DFT results

r²SCAN+rVV10 gives the band of the bend of SiH bonded to Ge and two Si (mixed with the bend of SiH bonded to three Si; the higher in wavenumber of 2 such; one mode per cell) at the reacting site after the step SiH2* → SiH* + H* (bridging neighbouring atoms of two dimers in one row (Si and Ge)) on otherwise clean Si(001)-2×1 (2.4 nm² cell) (remark: the product may have lower forms) a fraction of the band's vibrational character from the assigned motion of 66 %.

r²SCAN+rVV10 predicts that the band of the umbrella of CH3 bonded to C (mixed with the wag of CH2 bonded to C and N; 6 modes per cell) at the reacting site after the step Hf(NEtMe)4 → Hf(NEtMe)3* + NEtMe* on pristine (0001) face of beta-Si3N4 (1.5 nm² cell) (remark: the product may have lower forms) has a fraction of the band's vibrational character from the assigned motion of 56 %.